Calculated properties

Crystal & Space group & System & Method & Remark & Result \\
\hline
zinc-blende GaAs & F-43m & S on As's site next to a vacancy of Ga, charge 0, spin 1, about Cs symmetry, nucleus: Ga with 4 As at 2.44 to 2.47 Å, 2.44 Å from the atom with the most spin, mean of 2 alike & DD-PBE0 on HSE06 geometries & the ground state is unsure & site spin magnetisation (Voronoi-cell integration) 0.013 electrons \\
monoclinic InGaZnO₄ (IGZO) & #10 & Co substituting for Ga (Co_Ga), Ga and Zn ordered in rows, charge -1, spin 3/2, about Cs symmetry, nucleus: Ga with 5 O at 1.85 to 2.20 Å, 3.31 Å from the atom with the most spin, mean of 2 alike & DD-PBE0 on HSE06 geometries & - & site spin magnetisation (Voronoi-cell integration) 0.003 electrons \\
m-hafnium oxide & - & Sc-In pair (Sc_Hf–In_Hf), charge -1, spin 1/2, about C1 symmetry, nucleus: Hf with 7 O at 2.02 to 2.28 Å, 4.63 Å from the atom with the most spin & PBEsol on HSE06 geometries & a lower, rearranged state exists & site spin magnetisation (Voronoi-cell integration) 0.002 electrons \\
alpha-Al2O3 & R-3c & Pd on Al's site, charge -2, spin 1/2, about C1 symmetry, nucleus: Pd with 6 O at 2.07 to 2.43 Å, part of the defect and with the most spin & HSE06 & - & site spin magnetisation (Voronoi-cell integration) 0.795 electrons; p-orbital spin population in the atom's PAW sphere 0.003 electrons; d-projected spin magnetization within the atom's PAW sphere 0.769 electrons \\
α-gallium nitride & - & Mn-F pair (Mn_Ga–F_N), charge +1, spin 5/2, about Cs symmetry, nucleus: F with 3 Ga at 2.14 to 2.22 Å and 1 Mn at 2.29 Å, part of the defect, 2.29 Å from the atom with the most spin & PBEsol on HSE06 geometries & - & site spin magnetisation (Voronoi-cell integration) 0.075 electrons \\
4H-SiC & P63mc & B on C's site next to P on Si's site, 4H polytype, charge +1, spin 1/2, on the quasi-cubic site of C and the quasi-cubic site of Si, about C1 symmetry, nucleus: C with 4 Si at 1.89 to 1.91 Å, 3.07 Å from the atom with the most spin, mean of 2 alike & r2SCAN on HSE06 geometries & - & site spin magnetisation (Voronoi-cell integration) 0.097 electrons \\
wurtzite aluminum nitride & #186 & vacancy-Y pair (Vac_N–Y_Al), charge -2, spin 1/2, about Cs symmetry, nucleus: Y with 4 N at 2.22 to 2.90 Å, part of the defect and with the most spin & DD-PBE0 on HSE06 geometries & - & site spin magnetisation (Voronoi-cell integration) 0.258 electrons \\
tetragonal strontium titanate & - & Pt substituting for Ti (Pt_Ti), charge -1, spin 1/2, about C1 symmetry, nucleus: Ti with 6 O at 1.81 to 2.06 Å, 3.94 Å from the atom with the most spin & HSE06 & some of the distortion may be the host's own & site spin magnetisation (Voronoi-cell integration) 0.049 electrons; Ns↑ − Ns↓ in the atom's PAW sphere 0.003 electrons; p-orbital spin population in the atom's PAW sphere 0.005 electrons; d-projected spin magnetization within the atom's PAW sphere 0.051 electrons \\